{"formula": "Co–Ni pair (neutral atoms, isolated)", "case": "lowest-lying state found, rV(r)/(Z_1Z_2) in atomic units", "xc": "scalar-relativistic r2SCAN", "remark": "not checked against measurements", "screening function (0.6 Å apart)": 0.0333, "screening function (0.7 Å apart)": 0.0216}
{"formula": "an isolated pair of neutral Ga and Kr atoms", "case": "lowest electronic state found, the interaction energy over the bare nuclei's repulsion", "xc": "scalar-relativistic r2SCAN", "remark": "not checked against measurements", "screening function (0.6 Å apart)": 0.0379, "screening function (0.7 Å apart)": 0.0248, "screening function (0.8 Å apart)": 0.0164, "screening function (0.9 Å apart)": 0.0113, "screening function (1 Å apart)": 0.00803, "screening function (1.1 Å apart)": 0.00586}
{"formula": "Ti–Tc pair (neutral atoms, isolated)", "case": "lowest-lying state found, rV(r)/(Z_1Z_2) in atomic units", "xc": "scalar-relativistic r2SCAN", "remark": "not checked against measurements", "screening function (0.25 Å apart)": 0.180, "screening function (0.3 Å apart)": 0.144, "screening function (0.35 Å apart)": 0.112, "screening function (0.4 Å apart)": 0.0891, "screening function (0.45 Å apart)": 0.0721, "screening function (0.5 Å apart)": 0.0589}
{"formula": "Mo–Ta pair (neutral atoms, isolated)", "case": "lowest-lying state found, rV(r)/(Z_1Z_2) in atomic units", "xc": "scalar-relativistic r2SCAN", "remark": "not checked against measurements; lacks spin-orbit coupling, which matters here", "screening function (1.1 Å apart)": 0.00312, "screening function (1.2 Å apart)": 0.00200, "screening function (1.3 Å apart)": 0.00124, "screening function (1.4 Å apart)": 0.000723, "screening function (1.5 Å apart)": 0.000375, "screening function (1.6 Å apart)": 0.000152}
{"formula": "H–Na pair (neutral atoms, isolated)", "case": "lowest-lying state found, rV(r)/(Z_1Z_2) in atomic units", "xc": "scalar-relativistic r2SCAN", "remark": "not checked against measurements", "screening function (0.05 Å apart)": 0.738, "screening function (0.07 Å apart)": 0.667, "screening function (0.1 Å apart)": 0.580, "screening function (0.125 Å apart)": 0.518, "screening function (0.15 Å apart)": 0.462, "screening function (0.2 Å apart)": 0.365}
{"formula": "an isolated pair of neutral Cr and I atoms", "case": "lowest electronic state found, the interaction energy over the bare nuclei's repulsion", "xc": "scalar-relativistic r2SCAN", "remark": "not checked against measurements", "screening function (0.3 Å apart)": 0.132, "screening function (0.35 Å apart)": 0.104, "screening function (0.4 Å apart)": 0.0838, "screening function (0.45 Å apart)": 0.0683, "screening function (0.5 Å apart)": 0.0553, "screening function (0.6 Å apart)": 0.0360}
{"formula": "F–Ne pair (neutral atoms, isolated)", "case": "lowest-lying state found, rV(r)/(Z_1Z_2) in atomic units", "xc": "scalar-relativistic r2SCAN", "remark": "not checked against measurements", "screening function (2.2 Å apart)": 2.01e-05, "screening function (2.4 Å apart)": -2.73e-05}
{"formula": "an isolated pair of neutral Ca and Sc atoms", "case": "lowest electronic state found, the interaction energy over the bare nuclei's repulsion", "xc": "scalar-relativistic r2SCAN", "remark": "not checked against measurements", "screening function (1.1 Å apart)": 0.0105, "screening function (1.2 Å apart)": 0.00778, "screening function (1.3 Å apart)": 0.00575, "screening function (1.4 Å apart)": 0.00419, "screening function (1.5 Å apart)": 0.00302, "screening function (1.6 Å apart)": 0.00215}
{"formula": "Tl–Bi pair (neutral atoms, isolated)", "case": "lowest-lying state found, rV(r)/(Z_1Z_2) in atomic units", "xc": "scalar-relativistic r2SCAN", "remark": "not checked against measurements; lacks spin-orbit coupling, which matters here", "screening function (2 Å apart)": 0.000109, "screening function (2.2 Å apart)": 3.72e-05, "screening function (2.4 Å apart)": -6.35e-06, "screening function (2.6 Å apart)": -2.76e-05}
{"formula": "As–W pair (neutral atoms, isolated)", "case": "lowest-lying state found, rV(r)/(Z_1Z_2) in atomic units", "xc": "scalar-relativistic r2SCAN", "remark": "not checked against measurements; lacks spin-orbit coupling, which matters here", "screening function (1 Å apart)": 0.00530, "screening function (1.1 Å apart)": 0.00371, "screening function (1.2 Å apart)": 0.00259, "screening function (1.3 Å apart)": 0.00180, "screening function (1.4 Å apart)": 0.00121, "screening function (1.5 Å apart)": 0.000763}
{"formula": "Si–Cs pair (neutral atoms, isolated)", "case": "lowest-lying state found, rV(r)/(Z_1Z_2) in atomic units", "xc": "scalar-relativistic r2SCAN", "remark": "not checked against measurements", "screening function (0.6 Å apart)": 0.0456, "screening function (0.7 Å apart)": 0.0324, "screening function (0.8 Å apart)": 0.0234, "screening function (0.9 Å apart)": 0.0175, "screening function (1 Å apart)": 0.0135, "screening function (1.1 Å apart)": 0.0106}
{"formula": "an isolated pair of neutral Zr and Te atoms", "case": "lowest electronic state found, the interaction energy over the bare nuclei's repulsion", "xc": "scalar-relativistic r2SCAN", "remark": "not checked against measurements", "screening function (0.8 Å apart)": 0.0163, "screening function (0.9 Å apart)": 0.0115, "screening function (1 Å apart)": 0.00841}
{"formula": "Be–Tl pair (neutral atoms, isolated)", "case": "lowest-lying state found, rV(r)/(Z_1Z_2) in atomic units", "xc": "scalar-relativistic r2SCAN", "remark": "not checked against measurements; lacks spin-orbit coupling, which matters here", "screening function (2.2 Å apart)": -0.000222, "screening function (2.4 Å apart)": -0.000374}
{"formula": "I–Cs pair (neutral atoms, isolated)", "case": "lowest-lying state found, rV(r)/(Z_1Z_2) in atomic units", "xc": "scalar-relativistic r2SCAN", "remark": "not checked against measurements", "screening function (0.8 Å apart)": 0.0155, "screening function (0.9 Å apart)": 0.0113, "screening function (1 Å apart)": 0.00833, "screening function (1.1 Å apart)": 0.00625, "screening function (1.2 Å apart)": 0.00478, "screening function (1.3 Å apart)": 0.00369}
{"formula": "H–Mo pair (neutral atoms, isolated)", "case": "lowest-lying state found, rV(r)/(Z_1Z_2) in atomic units", "xc": "scalar-relativistic r2SCAN", "remark": "not checked against measurements", "screening function (1.2 Å apart)": 0.00186, "screening function (1.3 Å apart)": -0.00123, "screening function (1.4 Å apart)": -0.00349}
{"formula": "an isolated pair of neutral He and Au atoms", "case": "lowest electronic state found, the interaction energy over the bare nuclei's repulsion", "xc": "scalar-relativistic r2SCAN", "remark": "not checked against measurements", "screening function (2.4 Å apart)": 0.000145, "screening function (2.6 Å apart)": 8.51e-05, "screening function (2.8 Å apart)": 4.73e-05}